Task: estimate the r²SCAN result for beta-HgS (space group F-43m) (+3% biaxial strain in the (001) plane, other dimensions held).
Answer: mean nearest-neighbour distance 2.619 angstrom, shortest Hg–X distance (X in the first shell) 2.619 angstrom and longest Hg–neighbour distance in the first coordination sphere 2.619 angstrom

Task: estimate the PBEsol result for Sr8Co3Ru (space group Pm-3m, cubic) (keeping the Sr8RuIr3 lattice).
Answer: mean nearest-neighbour distance 3.073 angstrom and mean distance between the cobalt site and the 8 closest atoms 3.094 angstrom

Q: What does r²SCAN give for Au2InZn3 (space group P-4m2, tetragonal) (keeping the Au2InAl3 lattice)?
A: The mean nearest-neighbour distance is 2.647 angstrom and the average first-shell bond length around the Zn site is 2.790 angstrom.

Task: estimate the r²SCAN result for BaHOCl (space group P63mc, hexagonal) (keeping the BaHOBr lattice).
Answer: mean nearest-neighbour distance 1.940 angstrom and mean distance between the chlorine site and the 13 closest atoms 3.488 angstrom

Q: What does r²SCAN give for SrCdH2O2F2 (space group Pm) (on the lattice of CaCdH2O2F2)?
A: The mean nearest-neighbour distance is 1.473 angstrom and the mean distance between the strontium site and the 6 closest atoms is 2.394 angstrom.

Q: What does r²SCAN give for ZnAlSbTe (space group R3m, rhombohedral) (ε = +2% along [1-100], all other strain components zero)?
A: The mean nearest-neighbour distance is 2.650 angstrom, the shortest Sb–X distance (X in the first shell) is 2.625 angstrom and the longest Sb–neighbour distance in the first coordination sphere is 2.686 angstrom.

Q: What does r²SCAN give for LaIr2B2N (space group I4/mmm) (+1.6% uniaxial strain along [001], other dimensions held)?
A: The mean nearest-neighbour distance is 1.948 angstrom, the shortest N–X distance (X in the first shell) is 1.494 angstrom and the longest N–neighbour distance in the first coordination sphere is 1.494 angstrom.

Q: What does r²SCAN give for PtNi3O6 (space group R3) (+3% biaxial strain in the (0001) plane, other dimensions held)?
A: The mean nearest-neighbour distance is 1.962 angstrom, the shortest O–X distance (X in the first shell) is 1.932 angstrom and the longest O–neighbour distance in the first coordination sphere is 2.217 angstrom.

Q: What does r²SCAN give for SiO2 (space group I41/amd, tetragonal) (keeping the GeO2 lattice)?
A: The mean nearest-neighbour distance is 1.807 angstrom and the mean distance between the silicon site and the 6 closest atoms is 1.876 angstrom.

Q: What does r²SCAN give for V6Mo3MnCr2 (space group Cmmm, orthorhombic) (ε = +2.4% along [010], all other strain components zero)?
A: The mean nearest-neighbour distance is 2.557 angstrom, the shortest Mn–X distance (X in the first shell) is 2.537 angstrom and the longest Mn–neighbour distance in the first coordination sphere is 2.574 angstrom.

Q: What does r²SCAN give for CdSnGe2P4 (space group I-4, tetragonal) (keeping the CdZnGe2P4 lattice)?
A: The mean nearest-neighbour distance is 2.346 angstrom and the mean distance between the tin site and the 4 closest atoms is 2.522 angstrom.

Task: estimate the r²SCAN result for Ti2N (space group P-3m1, trigonal) (keeping the Hf2N lattice).
Answer: mean nearest-neighbour distance 2.169 angstrom and mean distance between the titanium site and the 3 closest atoms 2.169 angstrom